At the rev-vdW-DF2 level, an ordered monolayer of the amine C12H27N (R-NH2 → RNH2*, R = dodecyl) on bare tetragonal SrTiO3(001), SrO-ended (3.3 molecules per nm², 1 per cell) (remark: this kind of calculation missed its lab check; such tilts were far too large) shows a tilt angle of the tails relative to the surface normal of 55 degrees.
According to rev-vdW-DF2, the band of the antisymmetric C-H stretch of CH3 bonded to N (the highest in wavenumber of 3 such; 2 modes per cell) at the reacting site after the step Ti(NMe2)4 → Ti(NMe2)3* + NMe2* on bare iridium (111) substrate (1.0 nm² cell) (remark: the product may have lower forms) has a mean length of the bonds involved in the stretch of 1.097 Å.
According to r2SCAN+rVV10, the reaction 1/2 S2(g) → S(surface) on S-covered Ag(111) at a coverage of 13.9 S atoms/nm², starting from the clean surface (0.86 nm² cell) (remark: this method missed its lab check; a rebuilt layer, which a real surface needn't reach) has a mean ΔE_rxn from zero up to this coverage of -1.10 eV and a mean energy of reaction for raising the coverage from 10.4 per nm² to this value of -0.74 eV.
According to r2SCAN+rVV10, S-covered Nb(110) at a coverage of 19.6 S atoms/nm², starting from the clean surface (0.92 nm² cell) (remark: a rebuilt layer, which a real surface needn't reach; this method missed its lab check on level shifts) has a work function Φ of 4.84 eV and a modification-induced work function change, ΔΦ of 0.15 eV.
According to DFT (PBEsol), the band of the O-C stretch of CH2 bonded to C and O (mixed with the C-C stretch of CH3 bonded to C; one mode per cell) at the reacting site after the step O-H* + SiMe3(OEt) → O-SiMe2(OEt)* + CH4 on amorphous SiO2 with 4.1 OH per nm² (1.5 nm² cell) (remark: one small patch, and a learned potential made the glass; the product may have lower forms) has a mean length of the bonds involved in the stretch of 1.445 Å.
At the TASK level, a Ga vacancy with added 3 H near the interface of Al2O3 on As-terminated In0.5Ga0.5As(001) (5.4 Å into the In0.5Ga0.5As from interface 1, the upper As-terminated (001) face of In0.5Ga0.5As against Al2O3) (remark: one site in one model; shallow levels aren't counted) shows an equilibrium defect charge state across the full band gap of In0.5Ga0.5As of 0.00 e.
According to DFT (PBEsol), a 6-atom zinc cluster on the bare (110) surface of rutile TiO2 (unreacted with the surface) (remark: the same calculation in r2SCAN+rVV10 missed its lab check; depends on the slab's thickness; the flat form isn't level) has a total energy difference, heaped or upright configuration minus flat-lying configuration of -0.01 eV.
According to r2SCAN+rVV10, a free-standing (001) slab of monoclinic (P21/c) ZrO2 with 6 cation layers (2×1 cell, bare, doped with 2 Gd for Zr and 1 O vacancy per 54 Å² cell, dopants in the outermost cation layer) (remark: this method missed its lab check; includes the doped film's leaving its phase with the dopants in the middle) has a segregation energy E_seg relative to the centre of the film (negative if favourable) of -0.257 eV per Gd.
According to r2SCAN + T-matrix and Boltzmann transport, K on C's site in 4H-SiC (space group P63mc) (4H polytype, hexagonal (h) C site, charge +1, 2 unpaired electrons, no free-carrier scattering, 1e20 defects/cm³) (remark: this method missed its lab check on dopants that give free carriers; the defect's scattering is probably a little low; leaves out scattering by the defect's spin or reorientation) has an avg. phonon-defect relaxation rate 1/τ_def (f = 2 THz) of 0.64 ns⁻¹, an avg. phonon-defect relaxation rate 1/τ_def (f = 3 THz) of 8.4 ns⁻¹, an avg. phonon-defect relaxation rate 1/τ_def (f = 4 THz) of 500 ns⁻¹, an avg. phonon-defect relaxation rate 1/τ_def (f = 6 THz) of 46 ns⁻¹, an avg. phonon-defect relaxation rate 1/τ_def (f = 8 THz) of 110 ns⁻¹ and an avg. phonon-defect relaxation rate 1/τ_def (f = 12 THz) of 150 ns⁻¹.
According to transition-state theory on rev-vdW-DF2//r2SCAN+rVV10, the reaction O-Ti(OiPr)3* + H2O → O-Ti(OH)(OiPr)2* + iPrOH (co-reactant's ligand exchange; following O-H* + Ti(OiPr)4 → O-Ti(OiPr)3* + iPrOH; the grafted Ti is bonded to two O and one OH of the surface) on amorphous Ta2O5 with 4.7 OH per nm² (1.27 nm² cell) (remark: r2SCAN+rVV10 missed its lab check on barriers; one patch of a glass that a learned potential made; the barrier may be largely the molecule's release from another site; the products lie above the transition state) has a log10 of the gas-surface reaction rate in s⁻¹ per free site at a reactant gas pressure of 1 Torr and 100 °C of 0.0, a log10 of the gas-surface reaction rate in s⁻¹ per free site at a reactant gas pressure of 1 Torr and 200 °C of 0.4, a log10 of the gas-surface reaction rate in s⁻¹ per free site at a reactant gas pressure of 1 Torr and 300 °C of 0.7, a log10 of the gas-surface reaction rate in s⁻¹ per free site at a reactant gas pressure of 1 Torr and 400 °C of 0.9, a lg(k/s⁻¹), adsorbed state → TS, at 100 °C of 3.4 and a lg(k/s⁻¹), adsorbed state → TS, at 200 °C of 5.3.
According to DFT (r2SCAN), a Zn atom (bonded to 4 O; 3.40 Å from the defect) at an O vacancy (charge +2; the missing O was bonded to 1 In and 2 Zn; nearest metals Zn at 2.0 Å, In at 2.1 Å, Zn at 2.4 Å, Zn at 3.4 Å and Zn at 3.4 Å) in amorphous In-Zn-O with In:Zn = 1:1 (remark: not checked against measurements; a learned potential made the glass; includes a lasting rearrangement of the glass; without the cell's charged background, about 0.2 eV higher per unit of positive charge; with the core hole its sign may differ) has an initial-state zinc 1s core-electron binding energy minus its mean value in the film without defects of -0.37 eV and a ΔE_B(Zn 1s, initial state) with respect to the same site in the defect-free cell of -0.03 eV.
According to RPBE on r2SCAN geometries, Sn migration by the interstitial mechanism in WC (space group P-6m2) (remark: not checked against measurements) has a migration barrier within the (001) plane of 2.65 eV and a highest saddle-point energy along the Sn diffusion path relative to bulk Sn of 16.14 eV.
At the LAK on r2SCAN geometries level, an In atom (bonded to 5 O; 3.54 Å from the defect) at an O vacancy (charge 0; the missing O was bonded to 2 In and 1 Zn; nearest metals In at 1.2 Å, In at 2.1 Å, Zn at 2.2 Å, Zn at 3.1 Å and In at 3.4 Å) in amorphous In-Zn oxide (In:Zn = 5:1) (remark: such values missed their lab check, which had only other elements; a learned potential made the glass) shows a ¹¹⁵In quadrupolar coupling constant C_Q of 178 MHz.
According to RPBE ΔSCF on r2SCAN+rVV10 geometries, a C atom (in C12H31MoN4, which has no bond to the surface; bonded to 3 H and N; C-N 1.45 Å) of reacted Mo(NtBu)2(NMe2)2 (turned into C12H31MoN4 (with H from the slab, with no bond to the surface)) on H/Ru(0001) (1 ML, fcc hollow) (coverage 0.63 per nm²) (remark: its lab check passed, but had no case like this; other products may be lower; a charge-transfer final state, so the main line may lie higher) has a BE(C 1s) relative to the Fermi edge with single-line experimental calibration of 285.91 eV.
According to ωB97X-D3(BJ), the reaction of SiH3N(CH3)2 with PH3 to form PH2SiH3 and HN(CH3)2 in the gas phase has a r(Si–P) for the bond formed in the first product of 2.24 Å, a MBO of the newly formed Si–P bond in product 1 of 1.06, a Hirshfeld charge of Si in the first product of 0.25 e, a new H–N bond length in the second product of 1.01 Å and a H-N Mayer BO (bond formed, product 2) of 0.98.
According to r2SCAN ΔSCF, an In atom (neighbours O at 2.09, 2.09, 2.28, 2.31 and 2.40 Å; H at 1.89 Å; nearest metal Ga at 2.99 Å; 1.89 Å from the defect) at interstitial H (charge -1; as H on metal; nearest metals In at 1.9 Å, In at 2.0 Å, In at 2.3 Å, Ga at 3.2 Å and In at 3.3 Å) in amorphous In-Ga-O with In:Ga = 2:1 (remark: not checked against measurements; a learned potential made the glass; usually not the lowest form at this charge; without the cell's charged background, about 0.2 eV higher per unit of positive charge) has an indium 3d core-level binding energy minus its mean value in the film without defects of 0.02 eV.
According to rev-vdW-DF2 with spin-orbit coupling, a parallel bilayer of CdI2-type ZnBr2 on PtSe2 in AbC BcA stacking (sites lettered from the bottom, anions in capitals, strained to a common lattice) (remark: not checked against measurements) has a VBM at Γ relative to the vacuum level above of -5.535 eV, a VBM weight on layer 1 from the bottom of 100 %, a VBM weight on layer 2 from the bottom of 0.00 %, a conduction-band minimum E_CBM at fractional position 0.44 along Γ→M, with the vacuum level above set to zero of -4.385 eV, a CBM weight on layer 1 from the bottom of 97 % and a CBM weight on layer 2 from the bottom of 3 %.
At the r2SCAN+rVV10 level, a Si dangling bond (backed by two O and one Si) near the interface of SiO2 on Si(111) (1.4 Å into the amorphous SiO2 from interface 1, total charge 0, reaction: Si• + HF → Si-F + H) (remark: one path at one site in one model; the released atom ends up bonded, not free; not checked against measurements) shows a forward reaction barrier of 0.11 eV.
At the ωB97X-D3(BJ) level, the reactant complex of the gas-phase abstraction Ir(EtCp)(CO)2 + H → Ir(cyclo[C(CHCH3)CHCHCHCH])(CO)2 + H2 (doublet) shows an entropy difference ΔS vs. free reactants (298 K, 1 bar) of -94.5 J/(mol K), a length of the extra iridium-hydrogen bond connecting the two reaction partners of 1.59 Å, a Mayer bond index of the additional Ir–H bond joining the two reactants of 0.85, a Hirshfeld charge of the first reactant fragment of 0.04 e and a fragment spin population of reactant 1 of 1.00.
At the r2SCAN ΔSCF on r2SCAN+rVV10 geometries level, an N atom (in C9H17N2Zr; bonded to 2 C and Zr, and to Al of the surface; one of 2 alike) of reacted ZrCp(NMe2)3 (split into C9H17N2Zr (on Al and N) and C2H6N (on Al)) on clean (10-10)-oriented AlN surface (coverage 0.59 per nm²) (remark: its lab check passed, but had no case like this; other products may be lower) shows a N 1s core-level binding energy (CLBE, from the surface's pre-adsorption vacuum level, aligned to one measured peak) of 403.68 eV, an E_B(N 1s) − E_B(substrate N 1s) of 2.57 eV, an initial-state contribution to the substrate-referenced nitrogen 1s binding-energy shift of 2.20 eV and a N 1s XPS shift due to final-state effects, measured from the substrate's own peak of 0.37 eV.
At the DFT (r2SCAN) level, an O atom (bonded to 1 In and 3 Zn; 2.74 Å from the defect) at an O vacancy with one H 4.2 Å away (charge -1; as H on metal; the missing O was bonded to 2 In and 2 Zn; the metals nearest to the vacant site are In at 1.6 Å, Zn at 2.0 Å, Zn at 2.5 Å, In at 3.1 Å and Zn at 3.3 Å) in amorphous In-Zn-O with In:Zn = 1:2 (remark: not checked against measurements; a learned potential made the glass; it may ionize in a larger cell; metals trap two of the electrons, and in HSE06 such forms are almost never as stable as charge +1; without the cell's charged background, about 0.2 eV higher per unit of positive charge; with the core hole its sign may differ) shows an initial-state oxygen 1s core-electron binding energy minus its mean value in the film without defects of -0.01 eV and a ΔE_B(O 1s, initial state) with respect to the same site in the defect-free cell of 0.01 eV.
According to DFT (PBEsol), random substitution of molybdenum by rhodium in Mo (space group #229) (3.0 per 100 lattice sites) has a r.m.s. atomic displacement √⟨u²⟩ relative to the lattice sites of 0.03 Å and a largest principal strain against the perfect crystal at equal volume, in any cell, uncertain by up to 2 points of 0.1 %.
At the RPBE ΔSCF on r2SCAN+rVV10 geometries level, an I atom (bonded to 4 Cu of the surface; one of 2 alike) of reacted SiH2I2 (split into SiH2 (on Cu) and 2 × I (on Cu)) on bare Cu(100) (coverage 0.99 per nm²) (remark: not checked against measurements; other products may be lower) shows a ΔBE(I 3d5/2) vs. I bonded to Si in SiH2I2(g) (adsorbate-free surface work function Φ added) of -2.55 eV.
According to DFT (r2SCAN), Er on Hf's site in HfSiO4 (space group I41/amd) has a number of unpaired non-4f electrons (q = 0) of 1 and a number of unpaired non-4f electrons (q = -1) of 0.0.
According to harmonic transition-state theory on rev-vdW-DF2, the reaction Al(CH3CH(CH2)CH3)3* → Al(CH3CH(CH2)CH3)2* + CH3CH(CH2)CH3* on Al-terminated θ-CuAl2(001) precovered with 1.6 hfac per nm² (1.83 nm² cell, hfac: hexafluoroacetylacetonate) (remark: this method missed its lab check on clean surfaces' barriers; the surface itself rearranges; it may split as it lands; the barrier may be far too high, as the top wasn't joined to the reactant; no saddle, as the path falls straight to the products; may be too fast, as any rise to the separated fragments isn't counted) has a decadic logarithm of the forward rate coefficient in s⁻¹ at 200 °C of 5.9, a decadic logarithm of the forward rate coefficient in s⁻¹ at 300 °C of 6.6 and a decadic logarithm of the forward rate coefficient in s⁻¹ at 400 °C of 7.1.
At the transition-state theory on RPBE//r2SCAN+rVV10 level, the reaction CH3* + H* → CH4(g) (recombinative desorption) at facing atoms of two dimer rows (Ge-CH3 and Ge-H) on otherwise H-covered Ge(001)-2×1 (2.56 nm² cell) (remark: r2SCAN+rVV10 missed its lab check on barriers) shows a log₁₀ of the first-order rate constant for barrier crossing at 300 °C, in s⁻¹ of -5.4, a log₁₀ of the first-order rate constant for barrier crossing at 400 °C, in s⁻¹ of -2.7 and a log₁₀ of the first-order rate constant for barrier crossing at 500 °C, in s⁻¹ of -0.6.
According to r2SCAN on r2SCAN+rVV10 geometries, a surface Hf atom (bonded to 4 O, 2 F and H, and to B of the adsorbate; 1.0 Å below the adsorbate-free surface's top heavy atom) beside reacted B2H6 (rearranged) on HfO2(001) (monoclinic, fluorinated, bridging F: 7.6 nm⁻²) (coverage 0.95 per nm²) (remark: one of several forms of this termination; the surface is metastable, as it has a lower form; other products may be lower) has a ground-state Bader charge of Hf of 2.67 e and a Bader charge on Hf in the core-hole state, including the charge of the hole of 2.80 e.
According to DFT (r2SCAN), an O atom (bonded to 4 In at 2.08 to 2.28 Å) in amorphous multicomponent oxide with In, Ga and Zn cations in a mole ratio of 10:1:1 (defect-free, quenched sample 7) (remark: such values missed their lab check; a learned potential made the glass) has a ¹⁷O NMR quadrupolar coupling parameter C_Q of -1.37 MHz and a η_Q of 0.17.
At the DFT (r2SCAN) level, beryllium substituting for indium adjacent to a phosphorus-on-indium antisite defect in InP (in its lowest form at each charge) shows a relaxation volume ΔV_rel of the 0 charge state of -35.9 Å³, a biaxial strain coefficient of the defect formation energy ((001) plane, tensile positive), lowest value over all orientations, charge state 0 of 133 meV/%, a max. slope of formation energy vs. (001) biaxial tensile strain across orientational variants of the defect, charge 0 of 142 meV/%, a strain sensitivity of the defect formation energy under [110] uniaxial tensile stress, signed minimum over orientations (q = 0) of 32 meV/% and a dE_f/dε for uniaxial stress ∥ [110] (ε > 0 in tension, q = 0, max. over orientations) of 100 meV/%.
At the TASK on r2SCAN geometries level, the P63mc phase of GaN incorporating 1.2×10²¹ Mn atoms per cm³ in place of 2.78% of its Ga atoms (periodic array of neutral dopants, at the undoped r2SCAN lattice, site symmetry 3m, no spin-orbit coupling) (remark: not checked against measurements; the valence band edge is ill-defined) shows a doping-induced shift of the lowest level of the split valence band edge (majority spin) of -0.116 eV, a spectral weight, lowest split VBM level (majority spin) of 77 %, a doping-induced shift of the second-lowest level of the split valence band edge (majority spin) of 1.116 eV and a spectral weight of the second-lowest-energy component of the split valence band maximum in the majority-spin channel of 19 %.
At the rev-vdW-DF2//r2SCAN+rVV10 level, the removal of one surface atom as GaO(g) on initially clean GaAs(110) after adsorption of 13.3 O atoms per nm² (1.35 nm² cell) (remark: not checked against measurements; a rebuilt layer, which a real surface needn't reach; an upper bound) shows an E_removal (easiest site found, any ligands from the surface) of 4.69 eV.
At the DFT (PBEsol) level, the band of the scissor of SiH2 bonded to Cl and Ge (one mode per cell) at the reacting site after the step SiH2Cl2(g) → SiH2Cl* + Cl* (at two bonded surface atoms (bare Si and bare Ge)) on H-terminated Si(110) (apart from the reaction site) (1.3 nm² cell) (remark: not checked against measurements; the product may have lower forms) shows an infrared band strength per cell for out-of-plane polarisation of 4.7 km/mol.